DFT results

Te3 Ti2 (space group P-31c); r2SCAN+rVV10; magnetization: 0.080 T; P(EF): 4 %
Nb3 S8 W1 (space group R3m); r2SCAN+rVV10; magnetization: 0.12 T; P(EF): -73 %
Tl2Ni(SO4)2·6H2O (space group P21/c); r2SCAN+U; magnetization: 0.070 T
Fe5CoPt4 (space group Pmmm); r2SCAN; magnetization: 1.65 T; P(EF): -62 %
As3 La1 Mn3 Na3 O15 (space group P6_3/m); r2SCAN+U; magnetization: 0.42 T
Cr3 Fe1 O24 P6 (space group P1); r2SCAN+U; magnetization: 0.22 T; P(EF): 100 %
Ni(UO2)2(AsO4)2·12H2O (space group P-1); r2SCAN+U+rVV10; magnetization: 0.043 T
Fe3 Ir1 Pt6 (space group P2_1/m); r2SCAN; magnetization: 1.05 T; P(EF): -26 %
Ag1 Cs3 F7 (space group P4/mbm); r2SCAN; magnetization: 0.052 T; P(EF): 85 %
Ba1 Br6 Hg1 U1 (space group P-31c); r2SCAN+rVV10; magnetization: 0.062 T
Fr4AmO4 (space group C2/m); r2SCAN+rVV10; magnetization: 0.25 T
hexagonal americium triiodide; r2SCAN+rVV10; magnetization: 0.40 T; P(EF): 100 %
Bi1 Ca3 Mn4 O12 (space group Pm); r2SCAN+U; magnetization: 0.70 T; P(EF): 100 %
In2 Ni1 Y5 (space group Pbam); r2SCAN; magnetization: 0.012 T; P(EF): 7 %
Eu3 Ga4 Ge6 (space group C2/m); r2SCAN; magnetization: 0.86 T; P(EF): 49 %
Cr2 K2 S6 V1 (space group C2/m); r2SCAN; magnetization: 0.34 T
BaPuCl6 (space group R-3); r2SCAN+rVV10; magnetization: 0.18 T
C2 Fe1 Ta4 (space group Cmcm); r2SCAN; magnetization: 0.18 T; P(EF): 6 %
GdY7O12 (space group I212121); r2SCAN; magnetization: 0.27 T
Cu1 F8 Hg2 Sr1 (space group P-1); r2SCAN+U; magnetization: 0.068 T
Fe9 Hf2 La1 (space group R-3m); r2SCAN; magnetization: 1.22 T; P(EF): -46 %
Co7 Fe1 (space group Cmmm); r2SCAN; magnetization: 2.08 T; P(EF): -55 %
Al1 Hf1 Ni1 Ru1 (space group F-43m); r2SCAN; magnetization: 0.10 T; P(EF): -19 %
Ag3 Cl12 Li4 Rb1 (space group Im-3); r2SCAN; magnetization: 0.054 T; P(EF): 100 %